r2SCAN run on orthorhombic ordered Cd0.2Zn0.8S (space group Cmc21) finished: V/N = 21 Å^3/atom
r²SCAN+rVV10 run on cubic BiBa3O (space group Pm-3m) finished: magnetic moment = 0.0 μB per atom
r2SCAN run on monoclinic Ta5HfC6 (space group C2/m), (131) slab finished: E_vac − EF = 3.4 eV
r2SCAN run on MoSi2-type ZnTi2 (space group I4/mmm) finished: volumetric mass density = 5.55 g/cm^3, energy above the convex hull of competing phases = -5 meV per atom, cohesive energy Ec = 3.79 eV atom⁻¹, D(EF) = 0.90 per eV per atom
r²SCAN with the RPA's correction run on tetragonal BePd2 (space group I4/mmm) finished: average E_f of a set of vacancies after RPA correction = 1.56 eV
r2SCAN run on tetragonal Sn15Be16ReAs32 (space group P-4), (111) slab (remark: may be polar) finished: E_surf = 0.8 J m⁻²
r2SCAN run on A15-type V3Ge, (100) slab finished: E_vac − EF = 3.8 eV
r²SCAN+rVV10 run on C4O2N10 (space group P21/c) finished: self-trapped hole (STH) binding energy = 0.162 eV, hole polaron level depth (ε_pol − E_VBM) = 0.44 eV
r2SCAN run on Ni24Ge8C (space group P4/mmm), no spin finished: V/N = 11 Å^3/atom
r²SCAN+rVV10 run on tetragonal AlZn2CuS4 (space group I-42m), (110) slab finished: E_surf = 0.8 J m⁻²
r2SCAN run on orthorhombic Co11TiSm (space group Imm2), (010) slab finished: E_surf = 2.2 J m⁻²
HSE06 run on monticellite (MgCaSiO4) finished: calculated minimum direct energy gap = 6.58 eV